Calculated properties

| Formula | Space group | Case | Functional | Remark | Result | measured |
|---|---|---|---|---|---|---|
| BaBi₂F₁₂ | P1̄, no. 2 | - | SCAN+rVV10 | - | calculated maximum gap around the Fermi energy 5.421 eV; calculated energy of the lowest unoccupied state relative to the highest occupied state 3.342 eV | - |
| CaTl2PbBr6 | R3 | - | SevenNet-0 (machine-learned potential) | - | heat of formation -1.4 eV/atom | - |
| AuLi4 | I4/m | - | r2SCAN+SOC | - | V/N 16 Å3/atom | - |
| Co2CuPtNi3 | P-1 | - | r2SCAN | - | heat of formation 0.0 eV/atom | - |
| ZrTi₂Fe₃ | P4/mmm, no. 123 | - | r2SCAN | - | DOS within ~0.4 eV of EF 0.399 states/eV per atom | - |
| ZrTa₃Ga₂(110) surface | Fmm2, no. 42 | slab thickness = 6.7 Å | PBEsol | - | work function φ 4.1 eV | - |
| TbAl2Si2 | P-3m1 | - | HSE06 | doubtful: the run may have ended in a false, metastable or unconverged electronic or spin state | DOS within ~0.2 eV of EF 0.768 states/eV per atom; spin polarisation in the vicinity of the Fermi level -74.34 %; maximum site-projected spin moment 5.855 Bohr magnetons | - |
| MgPb₂S₂Se | P3m1, no. 156 | - | r2SCAN+rVV10 | - | conduction-band effective mass 0.28 m₀ | - |
| Y₄PdAg₂Ga(101̄0) surface | R3̄m, no. 166 | slab thickness = 5.8 Å | PBEsol | - | surface energy σ 1.2 J/m2 | - |
| HHgOF | P2₁2₁2₁, no. 19 | O-site N, 1 of 8 replaced | rVV10 | - | net μ_spin per cell 1 Bohr magnetons; maximum site-projected spin moment 0.174 Bohr magnetons | - |
| tetradymite-type Bi₂Te₂Se | - | Bi-site Zr, 1 of 14 replaced | r2SCAN+rVV10 | - | calculated maximum gap around the Fermi energy 0.803 eV; calculated energy of the lowest unoccupied state relative to the highest occupied state 0.000 eV | undoped Bi2Te2Se (R-3m): band gap 0.3 eV |
| VPd3Cu2 | P4/mmm | (101) surface, 13.2 Å film | r2SCAN | - | DOS within ~0.2 eV of EF 0.699 states/eV per atom | - |
| Sc₄FeCo₃(100) surface | I4/mmm, no. 139 | slab thickness = 6.5 Å | HSE06 | doubtful | spin polarisation in the vicinity of the Fermi level -2.86 % | - |
| SrPd₂GaSn | P4/nmm, no. 129 | - | PET-MAD-S 1.6 (machine-learned potential) | without LO-TO splitting | highest phonon wavenumber at q = 0 (without LO–TO splitting) 186 cm-1 | - |
| CrSn₄Se₈ | R3̄m, no. 166 | neutral B interstitial, 26-atom host supercell, chemical potentials taken from the elemental phases | MACE-MPA-0 (machine-learned potential) | - | defect formation energy 0.8 eV | - |
| Zr₂SSe₃ | - | Se-site Cl (site 3 of 3) in a sheet, 1 of 18 replaced | r2SCAN | doubtful | work function φ 5.0 eV | - |
| HfNb2Ga2 | P4/mbm | (100) surface, 10.5 Å film | vdW-DF-C09 | - | work function φ 3.7 eV | - |
| V₄SiSe₈ | F4̄3m, no. 216 | - | r2SCAN | - | heat of formation -0.8 eV/atom | - |
| Ti₃NbCo₄Cu₂ | Amm2, no. 38 | - | r2SCAN | - | DOS within ~0.4 eV of EF 0.733 states/eV per atom; polycrystalline shear modulus in the Voigt-Reuss-Hill approximation 72.17 GPa; VRH Young's modulus 190.9 GPa; ν_VRH 0.323; polycrystalline longitudinal elastic wave velocity vl 6.048 km/s; transverse sound velocity vt of the polycrystalline aggregate 3.094 km/s | - |
| Mn₂Al₅Ga | Pnnm, no. 58 | - | MVS | doubtful: the gap is so narrow that the bands may be crossed or inverted | calculated band-gap energy 0.1 eV | - |
| BaPt2Zn4 | P42/mnm | - | r2SCAN-L | doubtful: it includes the strain energy of another functional's geometry | heat of formation -0.6 eV/atom | - |
| CrPd₁₄Te | P4/mmm, no. 123 | neutral Pd vacancy (site 3 of 5), 32-site supercell | r2SCAN+rVV10 | - | DOS within ~0.4 eV of EF 1.175 states/eV per atom; spin polarisation in the vicinity of the Fermi level 22.63 %; maximum site-projected spin moment 3.542 Bohr magnetons | - |
| Cu2ZnSiS4 | Pmn21 | - | r2SCAN+D3(BJ)-ATM | - | calculated maximum gap around the Fermi energy 1.847 eV; calculated energy of the lowest unoccupied state relative to the highest occupied state 1.847 eV | band gap 2.94 eV (orthorhombic, wurtzite-derived) |
| RuRh₂Pd(112̄0) surface | R3̄m, no. 166 | slab thickness = 8.0 Å | optB86b-vdW | doubtful: it includes the strain energy of another functional's geometry | surface energy σ 2.7 J/m2 | - |